Calculated properties

Formula  Symmetry  Case  Method  Volume [Å3/atom]
CsTiO6I  P312, No. 149  -3% (0001) biaxial strain  r2SCAN+D3(BJ)  16.6